Simulation summary

formula  symmetry  functional  remark  E_form [eV per atom]
CdMgSSe  R3m, rhombohedral  PBEsol  -  -0.96
delafossite LaCuO2  R-3m  LAK  doubtful: it includes the strain energy of another functional's geometry  -2.68
Mg10AlAs  Amm2  SevenNet-l3i5 (machine-learned potential)  -  -0.02
PtHf₄C₄Sn  P3m1, trigonal  r2SCAN  -  -0.35
MoSnS₃Se  P3m1, trigonal  PBE+D3(BJ)  -  -0.45
AuBiF₄  Cmmm, orthorhombic  PET-MAD-S 1.6+D3(BJ) (machine-learned potential)  -  -1.67
TiNb  Cmmm, orthorhombic  rev-vdW-DF2  doubtful: it includes the strain energy of another functional's geometry  0.03
KLiPdBr4  Pmmm  PET-MAD-S 1.6 (machine-learned potential)  -  -1.29
zinc germanium nitride (ZnGeN₂)  Ima2, orthorhombic  r2SCAN  doubtful  0.10
CaCr₂Ge₂O₈  P3̄c1, trigonal  PBE+U  -  -2.24
LaNbC2  R-3m  r2SCAN  doubtful: it includes the strain energy of another functional's geometry  -0.28
Mg₄CuGaO₆  P2/m, monoclinic  RPBE  doubtful: it includes the strain energy of another functional's geometry  -1.90